Computed values

r²SCAN run on monoclinic In1 Ir1 La3 (P2_1/m) finished: mean Bader charge on lanthanum atoms = 1.15 e, mean Bader charge on iridium atoms = -1.93 e, mean Bader charge on indium atoms = -1.52 e